AlCu2GaSe4 [I-42m, tetragonal]; DFT-r2SCAN; effective mass of electrons 0.13 m_e
F6IrNO2 [Cmmm, orthorhombic]; r2SCAN+rVV10; effective mass of electrons 41.00 m_e
Br6CuMoRb [C2, monoclinic]; r2SCAN+U+rVV10; effective mass of electrons 13.00 m_e
Mo2NdO8Tl [P4/nnc, tetragonal]; DFT-r2SCAN; effective mass of electrons 1.60 m_e
Ba4LiPa3S12 [Im-3m, cubic]; r2SCAN+rVV10; effective mass of electrons 10.00 m_e
C6H22Cl4N2Sn [P-1]; r2SCAN+rVV10; effective mass of electrons 1.00 m_e
EuGe2O7Y [C2, monoclinic]; DFT-r2SCAN; effective mass of electrons 16.00 m_e
KO12P3Sn4 [R3c, rhombohedral]; DFT-r2SCAN; effective mass of electrons 1.70 m_e
Br5Ca2Na [Cmcm, orthorhombic]; r2SCAN+rVV10; effective mass of electrons 0.40 m_e
Ca2CrO4Cl [Pbcm]; r2SCAN+U; effective mass of electrons 3.60 m_e
Cl9Cs3In2 [R-3c, rhombohedral]; r2SCAN+rVV10; effective mass of electrons 0.63 m_e
BrF3RbSb [P-1, triclinic]; DFT-r2SCAN; effective mass of electrons 0.98 m_e
Zn3(PO4)2·8H2O [C2/m]; r2SCAN+rVV10; effective mass of electrons 0.45 m_e
Dy2ErK3O6 [C2/m, monoclinic]; DFT-r2SCAN; effective mass of electrons 0.67 m_e
O8SeTe3 [P-1, triclinic]; r2SCAN+rVV10; effective mass of electrons 1.40 m_e
AsBaMgPSr [Cmc2_1, orthorhombic]; r2SCAN+rVV10; effective mass of electrons 0.54 m_e